First-principles data

Sc2HfIr9 (P4/mmm), neutral Hf-on-Ir antisite (site 2 of 4), 24-atom cell, from the pure elements by GAM (remark: doubtful: it includes the strain energy of another functional's geometry) → energy of formation -0.33 eV
Bi$_3$AsSe$_2$ (No. 15), (010)-oriented surface, 13.8 Å film by GGA-PBEsol → electronic density of states near the Fermi level (within about 0.2 eV) 0.481 states/eV per atom